A silicon antisite on the carbon site (SiC) in 4H-SiC (most favourable atomic arrangement for each defect charge) was studied in DD-r2SCAN (remark: not checked against measurements), where its lowest principal value of the elastic dipole (positive if it expands the crystal) (charge 0) equals 22.8 eV, its middle principal value of the elastic dipole (positive if it expands the crystal) (charge 0) equals 22.8 eV and its highest principal value of the elastic dipole (positive if it expands the crystal) (charge 0) equals 23.2 eV. Within DFT-r2SCAN, cleavage through a sheet of Al on Cu sites in the (111) plane of Cu [Fm-3m] (4.52 Al per nm² or 1 per 4 primitive cells of the plane, neutral cell, cut between atomic planes 2.06 Å apart) (remark: not checked against measurements) is found to have a relaxed work of separation (both faces together) of 2.97 J/m². HfO2 in the tetragonal P42/nmc phase with 3.12% silicon and 3.12% tin substitution on the cation sublattice (cell and ions relaxed to zero stress, single Hf30SiSnO64 SQS cell) was studied in DFT-HSE06 (remark: not checked against measurements; the tetragonal cell is distorted, and is tetragonal only on average), where its mean optical permittivity equals 4.37. A C atom (bonded to 3 H and N; one of 4 alike) of intact adsorbed Zr(NEtMe)4 on bare CoSi2(111) slab whose topmost trilayer is Si–Co–Si (adsorption density 0.91 nm⁻²) was studied in RPBE ΔSCF on r2SCAN+rVV10 geometries (remark: not checked against measurements), where its core-level C 1s binding-energy shift (relative to C bonded to 3 H and N in gaseous Zr(NEtMe)4, after adding the adsorbate-free surface's work function) equals -0.36 eV.